{"formula": "CuNi₂Ta₄", "sg": "Cmmm", "xc": "DFT (PBEsol)", "polycrystalline longitudinal sound velocity [km/s]": 5.025, "S-wave velocity of the polycrystalline material [km/s]": 2.777, "Debye temperature from elastic wave velocities [K]": 377.7}
{"formula": "AlCsGaRbS₄", "sg": "C2", "xc": "DFT (PBEsol)", "polycrystalline longitudinal sound velocity [km/s]": 2.924, "S-wave velocity of the polycrystalline material [km/s]": 1.596, "Debye temperature from elastic wave velocities [K]": 172.3}
{"formula": "Br₅ClN₂Y₄", "sg": "Cm", "xc": "DFT (PBEsol)", "polycrystalline longitudinal sound velocity [km/s]": 2.846, "S-wave velocity of the polycrystalline material [km/s]": 1.697, "Debye temperature from elastic wave velocities [K]": 191.3}
{"formula": "AgCa₄Pd₄Zn", "sg": "C2/m", "xc": "DFT (PBEsol)", "polycrystalline longitudinal sound velocity [km/s]": 4.276, "S-wave velocity of the polycrystalline material [km/s]": 2.179, "Debye temperature from elastic wave velocities [K]": 263.6}
{"formula": "AgNi₃", "sg": "Pm3̄m", "xc": "SevenNet-0 (machine-learned potential)", "polycrystalline longitudinal sound velocity [km/s]": 4.825, "S-wave velocity of the polycrystalline material [km/s]": 2.177, "Debye temperature from elastic wave velocities [K]": 314.3}
{"formula": "IrMn₅", "sg": "C2/m", "xc": "DFT (PBEsol)", "remark": "not the ground state", "polycrystalline longitudinal sound velocity [km/s]": 6.415, "S-wave velocity of the polycrystalline material [km/s]": 3.686, "Debye temperature from elastic wave velocities [K]": 545.8}
{"formula": "BrNaO₆Ra₂", "sg": "Fm3̄m", "xc": "PET-MAD-S 1.6 (machine-learned potential)", "polycrystalline longitudinal sound velocity [km/s]": 4.369, "S-wave velocity of the polycrystalline material [km/s]": 2.587, "Debye temperature from elastic wave velocities [K]": 352.4}
{"formula": "BiLaNa₂S₃Te", "sg": "Pm", "xc": "DFT (PBEsol)", "polycrystalline longitudinal sound velocity [km/s]": 3.643, "S-wave velocity of the polycrystalline material [km/s]": 2.050, "Debye temperature from elastic wave velocities [K]": 228.5}
{"formula": "ScMn5", "sg": "F-43m", "xc": "HSE06 hybrid DFT", "remark": "not the ground state; doubtful", "polycrystalline longitudinal sound velocity [km/s]": 4.548, "S-wave velocity of the polycrystalline material [km/s]": 2.611, "Debye temperature from elastic wave velocities [K]": 322.4}
{"formula": "Cl₆Cs₂KRh", "sg": "Fm3̄m", "xc": "PET-OMat-S (machine-learned potential)", "polycrystalline longitudinal sound velocity [km/s]": 3.037, "S-wave velocity of the polycrystalline material [km/s]": 1.627, "Debye temperature from elastic wave velocities [K]": 171.3}
{"formula": "CuS₂SeSnY", "sg": "Cc", "xc": "DFT (PBEsol)", "polycrystalline longitudinal sound velocity [km/s]": 3.809, "S-wave velocity of the polycrystalline material [km/s]": 2.244, "Debye temperature from elastic wave velocities [K]": 267.5}
{"formula": "Cu₂Ga₂S₃Se", "sg": "C2", "xc": "DFT (PBEsol)", "polycrystalline longitudinal sound velocity [km/s]": 5.221, "S-wave velocity of the polycrystalline material [km/s]": 2.740, "Debye temperature from elastic wave velocities [K]": 341.8}